Calculated properties

Formula  Symmetry  Method  max. thickness-shear k² [%]  Highest e31,f under substrate clamping [C m⁻²]  Maximum thin-film energy harvesting figure of merit [GPa]
neodymium heptatantalate (NdTa7O19)  P-6c2, #188  r2SCAN meta-GGA  0.1  0.09  0.03
Sn2SeS3  Pm, #6  r2SCAN+rVV10 and r2SCAN  0.1  0.09  0.06